{"compound": "hydroxylated hexagonal La2O3(0001), with 10.0 OH per nm²", "system": "surface O atom (bonded to 5 La; 3.3 Å below the adsorbate-free surface's top heavy atom; one of 2 alike) beside reacted H2S (split into SH (on La) and H (on O)), coverage 0.83 per nm²", "method": "r2SCAN on r2SCAN+rVV10 geometries", "remark": "one of several forms of this termination; the surface is metastable, as it has a lower form; other products may be lower", "Bader charge of O (ground state) [e]": -1.40}
{"compound": "low-cristobalite SiO2 (101) facet terminated by single silanols at 4.9/nm²", "system": "O atom (in C10H10O3Y; bonded to 2 O) of the adsorbed product of the step O-Y(C5H5)2* + O3 → O-Y(C5H5)(C5H5O3)* (earlier: YCp3 binds at O-H and loses Cp as CpH), θ = 0.61 nm⁻²", "method": "r2SCAN on r2SCAN+rVV10 geometries", "remark": "the product may have lower forms", "Bader charge of O (ground state) [e]": -0.06}
{"compound": "hydroxylated monoclinic ZrO2(-111), with 4.5 bridging OH per nm²", "system": "surface O atom (bonded to 3 Zr, and to Hf of the adsorbate; 1.0 Å below the adsorbate-free surface's top heavy atom; one of 2 alike) beside the adsorbed product of the step O-H* + O-Hf(NEtMe)3* → (O)2Hf(NEtMe)2* + HNEtMe (earlier: Hf(NEtMe)4 binds at O-H and loses NEtMe as HNEtMe), coverage 0.75 per nm²", "method": "r2SCAN on r2SCAN+rVV10 geometries", "remark": "the product may have lower forms", "Bader charge of O (ground state) [e]": -1.36, "Bader charge of O (with the core hole, counting its charge) [e]": -0.84, "range of the initial-state O 1s shifts over the like atoms (highest less lowest) [eV]": 0.18}
{"compound": "hydroxylated monoclinic HfO2(-111) surface (2.3 terminal OH/nm², 2.3 bridging OH/nm²)", "system": "surface O atom (bonded to H and Hf, and to Cu of the adsorbate; 0.1 Å above the adsorbate-free surface's top heavy atom) beside the adsorbed product of the step O-H* + Cu(hfac)(vtms) → O-Cu(vtms)* + Hhfac (vtms = vinyltrimethylsilane), θ = 0.76 nm⁻²", "method": "r2SCAN on r2SCAN+rVV10 geometries", "remark": "the product may have lower forms", "Bader charge of O (ground state) [e]": -1.27, "Bader charge of O (with the core hole, counting its charge) [e]": -0.81}